Calculated properties

Task: estimate the r2SCAN+rVV10 result for KNaSi2O5 (space group #2).
Answer: net magnetization 0.00 μB/atom